{"formula": "LiMn3Br8", "sg": "R-3m", "xc": "r²SCAN+U+rVV10", "volume [Å³/atom]": 25.8}
{"formula": "BaSrNbO4", "sg": "I4mm", "xc": "r²SCAN", "states at the Fermi level per eV per atom of its element (Ba 5d)": 0.081, "states at the Fermi level per eV per atom of its element (Sr 4d)": 0.070, "states at the Fermi level per eV per atom of its element (Nb 4d)": 1.25, "states at the Fermi level per eV per atom of its element (O 2p)": 0.070}
{"formula": "YIr2GaB", "sg": "Cmcm", "xc": "r²SCAN", "resistivity times mean free path along worst axis [×10⁻¹⁶ Ω m²]": 28.4}
{"formula": "La4CuAg", "sg": "P4/mmm", "xc": "r²SCAN", "plasma frequency [eV]": 3.74, "rms Fermi velocity [×10⁵ m/s]": 4.01, "resistivity times mean free path [×10⁻¹⁶ Ω m²]": 15.7, "lowest plasma frequency [eV]": 2.90, "highest plasma frequency [eV]": 4.09, "resistivity times mean free path along best axis [×10⁻¹⁶ Ω m²]": 12.5}
{"formula": "Mo2Ni6Rh", "sg": "C2/m", "xc": "r²SCAN", "unscreened plasma energy of free electrons [eV]": 3.39, "least unscreened plasma energy over polarisations [eV]": 2.96, "lowest plasmon [eV]": 23.38, "sunlight absorbed by an opaque piece [%]": 32, "daylight through a 10 nm film [%]": 8, "width of hyperbolic range [eV]": 0.00}
{"formula": "TiSb3(PO4)6", "sg": "R3", "xc": "r²SCAN+U", "net magnetic moment [μB/atom]": 0.00}
{"formula": "CdCr2Se3S", "sg": "Imm2", "xc": "r²SCAN", "other spins edge below the valence band top [eV]": 0.09, "other spins edge above the conduction band bottom [eV]": 0.09}
{"formula": "Rb2GeO2Se", "sg": "C2/m", "xc": "r²SCAN+rVV10 shifted to the HSE06 gap", "refractive index at 589 nm (along b)": 1.74, "refractive index at 589 nm (nearly perpendicular to the ab plane)": 1.80, "refractive index at 589 nm (at 9° from a)": 1.96}
{"formula": "C12H8S4", "sg": "P-1", "xc": "HSE", "calculated band gap [eV]": 3.18}
{"formula": "CaPd3O4", "sg": "Pm-3n", "xc": "HSE06 + SOC", "electron density of states mass [m_e]": 0.49, "effective density of conduction states at 300 K [per cm³]": 8.5e+18, "hole mass [m_e]": 1.1, "hole density of states mass [m_e]": 0.89, "effective density of valence states at 300 K [per cm³]": 2.1e+19}
{"formula": "YAcBi2O6", "sg": "R3", "xc": "HSE", "calculated least direct gap [eV]": 4.34, "calculated band gap with spin-orbit coupling [eV]": 3.72, "calculated least direct gap with spin-orbit coupling [eV]": 3.79}
{"formula": "Mg2In5Ga2", "sg": "P-1", "xc": "r²SCAN", "states at the Fermi level [per eV per atom]": 0.40}